Formula  Symmetry  Case  Theory  Remark  Result
cubic Sc2O3  -  point defect Cr(i)  hybrid DFT (HSE06)  -  distance from the Cr atom to its nearest neighbour, O (charge +4) 1.87 Å; distance from the Cr atom to its nearest neighbour, O (charge +3) 1.99 Å; distance from the Cr atom to its nearest neighbour, O (charge +2) 2.04 Å; distance from the Cr atom to its nearest neighbour, O (charge +1) 2.11 Å; distance from the Cr atom to its nearest neighbour, O (charge 0) 2.15 Å
tetragonal rutile SnO2  -  point defect Cr(Sn)  DFT (r2SCAN)  this charge state isn't settled  distance from the Cr atom to its nearest neighbour, O (charge 0) 1.93 Å; displacement of the Cr atom from the lattice site (charge 0) 0.00 Å
rhombohedral Pb2ZrTiO6  R3m  point defect Cr(Ti)  DFT (r2SCAN)  this charge state isn't settled  distance from the Cr atom to its nearest neighbour, O (charge -1) 1.99 Å; displacement of the Cr atom from the lattice site (charge -1) 0.10 Å
α-quartz GeO2  P3121  Cr on Ge's site  hybrid DFT (HSE06)  -  distance from the Cr atom to its nearest neighbour, O (charge +2) 1.62 Å; displacement of the Cr atom from the lattice site (charge +2) 0.05 Å; distance from the Cr atom to its nearest neighbour, O (charge +1) 1.68 Å; displacement of the Cr atom from the lattice site (charge +1) 0.02 Å; distance from the Cr atom to its nearest neighbour, O (charge 0) 1.75 Å; displacement of the Cr atom from the lattice site (charge 0) 0.00 Å
rhombohedral LiNbO3  R3c  point defect Cr(Nb)  DD-RSH-CAM  -  distance from the Cr atom to its nearest neighbour, O (charge +1) 1.59 Å; displacement of the Cr atom from the lattice site (charge +1) 0.04 Å; distance from the Cr atom to its nearest neighbour, O (charge 0) 1.59 Å; displacement of the Cr atom from the lattice site (charge 0) 0.05 Å; distance from the Cr atom to its nearest neighbour, O (charge -1) 1.77 Å; displacement of the Cr atom from the lattice site (charge -1) 0.05 Å
tetragonal BaTiO3  P4mm  point defect Cr(Ti)  hybrid DFT (HSE06)  the perfect host is probably unstable at 0 K  distance from the Cr atom to its nearest neighbour, O (charge +2) 1.65 Å; displacement of the Cr atom from the lattice site (charge +2) 0.15 Å; distance from the Cr atom to its nearest neighbour, O (charge +1) 1.73 Å; displacement of the Cr atom from the lattice site (charge +1) 0.16 Å; distance from the Cr atom to its nearest neighbour, O (charge 0) 1.74 Å; displacement of the Cr atom from the lattice site (charge 0) 0.02 Å
anatase TiO2  I41/amd  Cr on Ti's site  hybrid DFT (HSE06)  this charge state isn't settled  distance from the Cr atom to its nearest neighbour, O (charge +3) 1.60 Å; displacement of the Cr atom from the lattice site (charge +3) 0.25 Å; distance from the Cr atom to its nearest neighbour, O (charge +1) 1.64 Å; displacement of the Cr atom from the lattice site (charge +1) 0.14 Å; distance from the Cr atom to its nearest neighbour, O (charge 0) 1.78 Å; displacement of the Cr atom from the lattice site (charge 0) 0.09 Å
triclinic ordered Hf0.5Zr0.5O2  P-1  point defect Cr(Hf), alloy with an ordered atomic arrangement  DFT (r2SCAN)  -  distance from the Cr atom to its nearest neighbour, O (charge +2) 1.67 Å; displacement of the Cr atom from the lattice site (charge +2) 0.26 Å; distance from the Cr atom to its nearest neighbour, O (charge -1) 1.92 Å; displacement of the Cr atom from the lattice site (charge -1) 0.26 Å; distance from the Cr atom to its nearest neighbour, O (charge -2) 1.95 Å; displacement of the Cr atom from the lattice site (charge -2) 0.54 Å
ceria (CeO2)  -  point defect Cr(i)  DD-RSH-CAM  this charge state isn't settled  distance from the Cr atom to its nearest neighbour, O (charge +6) 1.81 Å; distance from the Cr atom to its nearest neighbour, O (charge +5) 1.69 Å; distance from the Cr atom to its nearest neighbour, O (charge +4) 1.80 Å; distance from the Cr atom to its nearest neighbour, O (charge +3) 1.97 Å; distance from the Cr atom to its nearest neighbour, O (charge +2) 2.20 Å
MgAl2O4 spinel  Fd-3m  point defect Cr(i)  DD-RSH-CAM  -  distance from the Cr atom to its nearest neighbour, O (charge -3) 1.90 Å
baddeleyite-type HfO2  -  point defect Cr(i)  DFT (r2SCAN)  -  distance from the Cr atom to its nearest neighbour, O (charge -2) 1.95 Å
wurtzite ZnO  P63mc  point defect Cr(i)  hybrid DFT (HSE06)  this charge state isn't settled  distance from the Cr atom to its nearest neighbour, O (charge +3) 1.91 Å